Calculated properties

HSE06 gives Li$_2$MgSiS$_4$ (I$\bar{4}$2m) a median photon energy of the optical transitions of 8.212 eV.

PBEsol gives MgSiO3 post-perovskite (Cmcm) a median photon energy of the optical transitions of 12.83 eV.

rev-vdW-DF2 gives SiH$_4$ (C2/c) (pressure: 4 GPa) a median photon energy of the optical transitions of 8.000 eV.

rev-vdW-DF2 gives SbSeBr (P3m1) a median photon energy of the optical transitions of 3.243 eV.

PBEsol gives SnBi$_2$O$_5$ (Cmc2$_1$) a median photon energy of the optical transitions of 6.077 eV.

PBEsol gives SrCuSeF (P4/nmm) (+1.5% biaxial strain in the (001) plane, other dimensions held) a median photon energy of the optical transitions of 4.981 eV, an E$_{strained}$ − E$_{unstrained}$ of 3.460 meV/atom and an average in-plane normal stress (+ tensile, − compressive) of 2.280 GPa.

r2SCAN predicts that Ga2SiSe (I-42d) (+3% shear strain between [100] and [001]) has a median photon energy of the optical transitions of 3.936 eV, an E$_{strained}$ − E$_{unstrained}$ of 3.080 meV/atom and a stress in shear of 1.422 GPa.

HSE06+BSE gives CsSrBi (P4/nmm) (at 3 GPa) a median photon energy of the optical transitions of 3.355 eV.